Task: estimate the DD-RSH-CAM result for Ir on Ga's site in Ga3AlP4 in P-43m (an ordered alloy).
Answer: nearest-neighbour distance d_NN of Ir (neighbour: P), charge +2 2.25 Å, off-center displacement of Ir (charge state +2) 0.01 Å, nearest-neighbour distance d_NN of Ir (neighbour: P), charge +1 2.27 Å, off-center displacement of Ir (charge state +1) 0.10 Å, nearest-neighbour distance d_NN of Ir (neighbour: P), charge 0 2.27 Å and off-center displacement of Ir (charge state 0) 0.24 Å